Calculated properties

With r²SCAN, we obtain for Fe9Al2Si (space group P-3m1) a net moment of 1.80 μB/atom.